Calculated properties

With r2SCAN+rVV10, we obtain for amorphous As–Sb–Se (20 at.% As, 20 at.% Sb and 60 at.% Se) (remark: a learned potential made the glass; this method failed its lab check; its conductivities tend to be low) an Allen–Feldman (AF) thermal conductivity at T = 300 K of 0.161 W/(m·K) and a thermal diffusivity coefficient at 300 K of 0.120 mm²/s.
Calculations on amorphous Ge0.78Pb0.22O1.78 with r2SCAN+rVV10 (remark: a learned potential made the glass; this method failed its lab check; its conductivities tend to be low) yield an Allen–Feldman (AF) thermal conductivity at T = 300 K of 0.447 W/(m·K) and a thermal diffusivity coefficient at 300 K of 0.231 mm²/s.